Calculated properties

scalar-relativistic r2SCAN run on isolated Ti⁰–Mn⁰ atom pair, unrestricted formalism, lowest electronic state obtained finished: net unpaired electron count at an internuclear distance of 0.2 Å = 3, net unpaired electron count at an internuclear distance of 0.25 Å = 1, net unpaired electron count at an internuclear distance of 0.3 Å = 1, net unpaired electron count at an internuclear distance of 0.35 Å = 1, net unpaired electron count at an internuclear distance of 0.4 Å = 3, net unpaired electron count at an internuclear distance of 0.45 Å = 3